Ni at the (11-22)[1-100] symmetric tilt grain boundary in hcp Ru, solute coverage of 1.06 nm⁻² by GGA-PBEsol (remark: the same calculation in r2SCAN missed its lab check) -> segregation energy from its most stable site in bulk Ru (negative if bound) (most stable site) -0.18 eV